Crystal & Method & Result \\
\hline
bilayer with HfNCl on top of ZrNI & r2SCAN+rVV10 with HSE06 band edges & conduction-band offset (top layer minus the bottom layer) 0.0869 eV \\
tetragonal BiOF(001) on trigonal BaMg$_2$P$_2$(0001) & r2SCAN+rVV10 & work of separation (WoS) 0.973 J/m^2; shortest distance across the interface 1.98 angstrom; interface dipole potential step ΔV -0.302 eV \\